DD-PBE0 on HSE06 geometries predicts that a V_O-Ta_Zr pair in monoclinic zirconium oxide (charge 0, spin 1/2, on the O site with 4 Zr at a mean 2.21 Å, about C1 symmetry, nucleus: Zr with 7 O at 2.05 to 2.27 Å, 3.42 Å from the atom with the most spin) (remark: hardly checked against measurements for such a metal; the isotropic part is numerically unsure by about 3 MHz; the isotropic part lacks core polarization) has an a_iso(⁹¹Zr) of -7.51 MHz.